Calculated properties

MoCo3 (Pm-3m) / rSCAN / density of states within about 0.2 eV of the Fermi energy: 0.521 states/eV per atom / ⟨v$_{F}$⟩: 3.001 10⁵ m/s / spin polarisation near the Fermi level: -0.80 % / maximum atom-resolved spin moment: 0.532 Bohr magnetons